First-principles data

Crystal & Method & Remark & Adsorption energy from the free atom, once it has entered or rearranged the surface [eV] \\
\hline
Ir/Ni(100), single adatom at a close-packed step & RPBE & the same calculation in r2SCAN+rVV10 missed its lab check on metal adatoms; one such structure, met by chance & -5.901 \\
isolated W(ads) on biaxially strained Cu(110) (ε = −3%, compressive) & r2SCAN+rVV10 & this method missed its lab check on metal adatoms; one such structure, met by chance & -4.760 \\
isolated W(ads) on biaxially strained Al(111) (ε = −3%, compressive) & r2SCAN+rVV10 & this method missed its lab check on metal adatoms; a lower site may have been missed; one such structure, met by chance & -7.380 \\
single Sn atom adsorbed on the Cl-passivated Si(100)-2×1 surface with one Cl per dimer atom & r2SCAN+rVV10 & this method missed its lab check on metal adatoms; one such structure, met by chance & -2.325 \\